Computed values

Within r2SCAN+rVV10, aniline adsorbed on fluorinated anatase TiO2(101), with 5.2 terminal F and 5.2 bridging F per nm² (coverage 0.86 per nm², intact) (remark: not checked against measurements; the gap nearly closes, so it's sensitive to the cell and method) is found to have an Ead (negative values indicate attraction to the surface) of -0.97 eV.

Within ωB97M-V//r2SCAN+rVV10, atomic H adsorbed on hydroxylated monoclinic HfO2(001), with 7.6 bridging OH per nm² (surface concentration 0.95E14 cm-2) (remark: not checked against measurements) is found to have an Ead (negative values indicate attraction to the surface) of -0.27 eV and an adsorption energy using one-half the total energy of free H2 as the zero of 2.08 eV.

Within optB88-vdW//rev-vdW-DF2, atomic Br adsorbed on Si/Ti-terminated C54-TiSi2(131) (axes a < b < c) (remark: the same calculation in rev-vdW-DF2 missed its lab check) is found to have an adsorption energy, with more negative values meaning stronger binding of -3.81 eV and a formation energy w.r.t. HBr(g) + H2(g) of -2.19 eV.

Within r2SCAN+rVV10, SiMe3(NHSiMe3) adsorbed on hydroxylated wurtzite ZnO(10-10), with 3.0 terminal OH, 3.0 bridging OH and 3.0 H2O per nm² (0.75 intact molecules per nm²) (remark: not checked against measurements) is found to have an Ead (negative values indicate attraction to the surface) of -0.97 eV.

Within HSE06-D3//r2SCAN+rVV10, RuO4 on β-Si3N4(0001) with surface coverages of 6.0 NH2/nm² and 6.0 NH/nm² (0.67 intact molecules per nm²) (remark: not checked against measurements; the program warned about an electronic state; the gap nearly closes, so it's sensitive to the cell and method) is found to have an Ead (negative values indicate attraction to the surface) of -0.46 eV.

N2(ads) on clean W(110) (0.88 intact molecules per nm²) was studied in r2SCAN+rVV10 (remark: this method missed its lab check), where its Ead (negative values indicate attraction to the surface) equals -1.98 eV.

Within r2SCAN+rVV10, atomic N adsorbed on a free sheet of graphene (surface concentration 0.77E14 cm-2) (remark: not checked against measurements) is found to have an Ead (negative values indicate attraction to the surface) of -0.41 eV and an adsorption energy using one-half the total energy of free N2 as the zero of 4.38 eV.

Within RPBE-D3//r2SCAN+rVV10, bis(1-dimethylamino-2-propoxo)copper adsorbed on α-cristobalite SiO2(101) with 4.9 single silanols per nm² (coverage 0.61 per nm², intact) (remark: the same calculation in r2SCAN+rVV10 missed its lab check) is found to have an Ead (negative values indicate attraction to the surface) of -1.77 eV.

Within optB88-vdW//rev-vdW-DF2, the SiH3OC(CH3)(CHC(CH3)(O)) adsorbate on Mo(110) (remark: the same calculation in rev-vdW-DF2 missed its lab check; a lower, chelated state may have been missed; some starts fell apart, so it may be short-lived) is found to have an adsorption energy, with more negative values meaning stronger binding of -4.21 eV and a formation energy ΔEf with respect to gaseous CH4, H2O, SiH4 and H2 of 0.78 eV.

SiMeCl3 adsorbed on bare Ir(111) (0.98 intact molecules per nm²) was studied in vdW-DF2 (remark: the same calculation in r2SCAN+rVV10 missed its lab check; at best metastable, as a reacted form is lower in r2SCAN+rVV10), where its Ead (negative values indicate attraction to the surface) equals -0.44 eV.

Within HSE06-D3//r2SCAN+rVV10, AlEt3 adsorbed on amorphous Al2O3 with 7.2 OH per nm² (0.90 intact molecules per nm²) (remark: not checked against measurements; one small patch, and a learned potential made the glass; counts from the monomer, though the vapour can be largely dimers; the surface is metastable, as it has a lower form) is found to have an Ead (negative values indicate attraction to the surface) of -2.06 eV.

adsorption system of HF on hydroxylated ZrO2(-111) (monoclinic phase), 4.5 bridging OH nm^-2 (0.75 intact molecules per nm²) was studied in rev-vdW-DF2//r2SCAN+rVV10 (remark: not checked against measurements; at best metastable, as a reacted form is lower in r2SCAN+rVV10), where its Ead (negative values indicate attraction to the surface) equals -0.84 eV.